YSc2Al2N5 (Immm) by GGA-PBE (remark: doubtful: the cell and its end members may not have kept one structure) -> mixing energy relative to YSc4N5 and YAl4N5 in the Immm structure 105.5 meV atom⁻¹